Simulation summary

r2SCAN+rVV10 gives Be<sub>9</sub>Te<sub>6</sub>Se<sub>2</sub>Br<sub>2</sub> (No. 115) a ρ of 4.72 g/cm³, a decomposition energy (negative if stable) of 38 meV/atom and a cohesive energy per atom of 3.70 eV/atom.
VASP (PBE, initial state) predicts that the silicon dimer functionalized with H<sub>3</sub>C– (left) and –OH (right) at a strain of −1% has an O 1s XPS peak shift of 0.23 eV and a Si 2p chemical shift for the left atom of 0.02 eV.